Simulation summary

Within vdW-DF2, CsTlCl3 [Fm-3m] is found to have a conduction-band effective mass of 0.29 m0. ZrSiC2 [P63mc, #186] was studied in optB88-vdW, where its conduction-band effective mass equals 0.50 m0. Within Stillinger-Weber (force field), HgZnSSe [R3m, #160] (-3.6% uniaxial strain along [0001], other dimensions held) (remark: without LO-TO splitting) is found to have a highest phonon wavenumber at q = 0 (without LO–TO splitting) of 438 cm⁻¹. Within HSE06@PBE, SnSiO4 [F-43m, #216] is found to have a theoretical band-gap energy of 4.90 eV.